With HSE06 hybrid DFT, we obtain for the (1 1 0) facet of Al2 Co3 Mo1 in #123 (9.7 Å film) (remark: doubtful: it includes the strain energy of another functional's geometry) a surface energy of 2.8 J/m². Calculations on a two-dimensional structure of Mo2 Nb1 S2 Se4 in #8 (1 layer) with r²SCAN+D3(BJ) yield a density of states within about 0.2 eV of the Fermi level of 0.448 states/eV per atom.